DFT results

[r2SCAN+SOC] MoTiGe4 [C2/m, no. 12], neutral vacancy on the molybdenum sublattice (V_Mo), 36-atom cell: DOS within ~0.4 eV of EF = 0.456 states/eV per atom
[DFT-LDA] Sc2SbTe [P4/mmm, no. 123], selenium at the tellurium position (Se_Te), 1 in 8: DOS within ~0.4 eV of EF = 0.511 states/eV per atom
[DFT-LDA] Al3CuNi [P3m1, no. 156], iron at the nickel position (Fe_Ni), 25% Fe: DOS within ~0.4 eV of EF = 0.272 states/eV per atom
[HSE06 hybrid DFT] Al4AgNi7Ti4 [P-43m, no. 215]: DOS within ~0.4 eV of EF = 0.530 states/eV per atom
[r2SCAN+SOC] Nb14MoRh [P4/mmm]: DOS within ~0.4 eV of EF = 1.022 states/eV per atom
[HSE06 hybrid DFT] In7As5Sb2 [C2/m, no. 12]: DOS within ~0.4 eV of EF = 0.449 states/eV per atom
[HSE06 hybrid DFT] Al2Cu2Ag [P4/mbm, no. 127], neutral vacancy on the copper sublattice (V_Cu), 40-atom cell: DOS within ~0.4 eV of EF = 0.200 states/eV per atom
[HSE06 hybrid DFT] Ti3LiO6 [R3, no. 146]: DOS within ~0.4 eV of EF = 0.085 states/eV per atom, spin polarisation near the Fermi level = 46.85 %, maximum local spin moment = 0.512 μ_B
[DFT (PBEsol)] TiScSr2O6 [C2/m, no. 12], neutral vacancy on the oxygen sublattice (V_O) (4-fold site), 30-atom cell: DOS within ~0.4 eV of EF = 0.418 states/eV per atom, net spin magnetization integrated over the cell = 0.000 μ_B, maximum local spin moment = 0.000 μ_B
[OFR2] InPt9Ti2 [P4/mmm, no. 123], neutral antisite indium on the platinum sublattice (In_Pt) (site 2 of 4), 24-atom cell: DOS within ~0.4 eV of EF = 0.570 states/eV per atom
[r2SCAN meta-GGA] SnAl2Ba3O9 [P-3m1, no. 164]: DOS within ~0.4 eV of EF = 0.735 states/eV per atom
[TM] Ru3Sc4Si [P4/mmm, no. 123], neutral oxygen interstitial defect (O_i), 32-atom cell: DOS within ~0.4 eV of EF = 0.502 states/eV per atom
[HSE06 hybrid DFT] cubic Laves phase Co2Nb, platinum at the niobium position (Pt_Nb), 1 in 8: DOS within ~0.4 eV of EF = 0.457 states/eV per atom, spin polarisation near the Fermi level = 8.88 %, net spin magnetization integrated over the cell = 35.17 μ_B, maximum local spin moment = 2.253 μ_B
[HSE06 hybrid DFT] Al3MnY3Ge2 [P-62m, no. 189], neutral antisite yttrium on the aluminum sublattice (Y_Al), 27-atom cell (remark: not the ground state): DOS within ~0.4 eV of EF = 0.357 states/eV per atom, spin polarisation near the Fermi level = -2.82 %, net spin magnetization integrated over the cell = 8.825 μ_B, maximum local spin moment = 3.802 μ_B
[TM] V4NiGaC2 [P-6m2], Sn substituting for Ga, 1 in 4: DOS within ~0.4 eV of EF = 0.633 states/eV per atom
[DFT (PBEsol)] L12 Rh3Ti, palladium at the rhodium position (Pd_Rh), 1 in 24: DOS within ~0.4 eV of EF = 0.864 states/eV per atom
[r2SCAN+SOC] Ba2Cu6P3 [P-62m]: DOS within ~0.4 eV of EF = 0.225 states/eV per atom
[r2SCAN+D3(BJ)] ordered NbWS2.5Te1.5 [P3m1, no. 156]: DOS within ~0.4 eV of EF = 0.454 states/eV per atom
[r2SCAN+SOC] ordered Zr0.5Ti0.5IrCoZn [P-4m2, no. 115], scandium at the titanium position (Sc_Ti), 1 in 4 (remark: doubtful: the average over energy may be far from the value at the Fermi level itself, and can even change the other way): DOS within ~0.4 eV of EF = 0.290 states/eV per atom
[HISS] UNi2P2 [I4/mmm], Cu substituting for Ni, 1 in 10: DOS within ~0.4 eV of EF = 0.324 states/eV per atom, spin polarisation near the Fermi level = 8.62 %, net spin magnetization integrated over the cell = 12.94 μ_B, maximum local spin moment = 2.030 μ_B
[DFT (PBEsol)] WFeCo2 [P4/mmm], Ru substituting for Fe, 1 in 8: DOS within ~0.4 eV of EF = 0.970 states/eV per atom
[r2SCAN meta-GGA] Zr3Se [I-4, no. 82]: DOS within ~0.4 eV of EF = 0.736 states/eV per atom
[HSE06 hybrid DFT] Rh4MnLa2Ge3 [P-4m2, no. 115] (remark: not the ground state): DOS within ~0.4 eV of EF = 0.432 states/eV per atom, spin polarisation near the Fermi level = -0.51 %, maximum local spin moment = 4.265 μ_B
[DFT-LDA] Al5GaAg [P4/mmm, no. 123], cadmium at the gallium position (Cd_Ga), 1 in 4: DOS within ~0.4 eV of EF = 0.394 states/eV per atom